Simulation summary

## O_As point defect close to the Al2O3/In0.5Ga0.5As(001) interface, As-terminated on the In0.5Ga0.5As side, 4.4 Å beneath the top (001) surface of In0.5Ga0.5As, As-terminated, in contact with Al2O3, interface 1
r2SCAN results
remark: one site in one model; one charge is only metastable; the same calculation in HSE06 missed its lab check
(+1/0) charge transition level above the VBM of In0.5Ga0.5As: 0.42 eV